Calculated properties

DFT (r2SCAN) gives LaIrGe2Sn [I4mm] an energy of formation of -0.68 eV per atom.

OFR2 gives In3BP3As [Amm2] an energy of formation of -0.10 eV per atom.

rMS-RPBEl predicts that TaTiSi2 [Pmn21] (remark: doubtful: it includes the strain energy of another functional's geometry) has an energy of formation of -0.57 eV per atom.

DFT-PBEsol predicts that vanadium diarsenide [P6422] has an energy of formation of -0.09 eV per atom.

rVV10 gives Hf4ZrS6Se4 [P3m1] an energy of formation of -1.53 eV per atom.

SevenNet-0 (machine-learned potential) gives LaMnSi2 [Cmcm] an energy of formation of -0.62 eV per atom.

DFT (LDA) predicts that Cd2Sn2As2BiSb [C2] has an energy of formation of 0.01 eV per atom.

hybrid DFT (HSE06) gives Nb6C2ON3 [Cm] an energy of formation of -1.14 eV per atom.

PET-OMat-S (machine-learned potential) predicts that TaNb2TiC4 [P3m1] has an energy of formation of -0.20 eV per atom.

DFT-PBEsol predicts that CrMo2Os6Si3 [Immm] has an energy of formation of -0.03 eV per atom.

RPA@r2SCAN predicts that Zn2BC2 [I4/mmm] (remark: doubtful: it includes the strain energy of another functional's geometry) has an energy of formation of 0.63 eV per atom.

DFT-PBEsol gives CaSrSb2As2 [Pm] an energy of formation of -0.73 eV per atom.